Calculated properties

Q: What does r2SCAN+rVV10 give for the reaction Ti-O + H2O → Ti-OH + H-O of one molecule with one Ti-O bond in glassy TiO$_{2}$ (in the product state for one representative 2.02 Å Ti–O bond, attacked Ti initially coordinated by 6 O, leaving O by 3 Ti at 101° and 138° to that bond) (remark: a learned potential made the glass; other bonds change too; the attacked bond doesn't fully break)?
A: The Ti–O distance (attacked atom to leaving atom) is 2.27 Å, the distance between the attacked Ti and the O of the molecule is 2.17 Å, the internuclear distance r from the transferred H to the O of the attacking molecule is 3.30 Å and the distance between the leaving-group oxygen and the transferring hydrogen is 0.99 Å.